First-principles data

According to DFT (r2SCAN), the (111) surface of PtHg (P4/n) has an E_surf of 0.81 J/m².
According to r2SCAN+rVV10, the (001) surface of LiGa2SbSe2 (I-4m2) has an E_surf of 0.51 J/m².
At the DFT (r2SCAN) level, the (100) surface of Ca3TbAlTi3O12 (Ibca) shows an E_surf of 1.27 J/m².
According to DFT (r2SCAN), the (10-11) surface of ScNi5 (P6/mmm) has an E_surf of 2.22 J/m².
At the DFT (r2SCAN) level, the (101) surface of CeSiC2 (I-42d) shows an E_surf of 1.44 J/m².
At the DFT-PBEsol level, the (001) surface of LuCr2Ga4 (I4/mmm) shows an E_surf of 1.50 J/m².
At the DFT (r2SCAN) level, the (010) surface of LiSbO3 (Pnna) shows an E_surf of 1.32 J/m².
At the r2SCAN+rVV10 level, the (10-11) surface of CsZr3F13 (P63mc) shows an E_surf of 0.42 J/m².
At the DFT (r2SCAN) level, the (210) surface of Fe4GaS8 (F-43m) shows an E_surf of 0.29 J/m².
At the DFT (r2SCAN) level, the (210) surface of VPd2 (Pnma) shows an E_surf of 1.68 J/m².
At the DFT (r2SCAN) level, the (110) surface of Zn3Fe2SiS8 (Pc) shows an E_surf of 0.50 J/m².
According to DFT (r2SCAN), the (010) surface of MnFe2N3 (Imm2) has an E_surf of 1.63 J/m².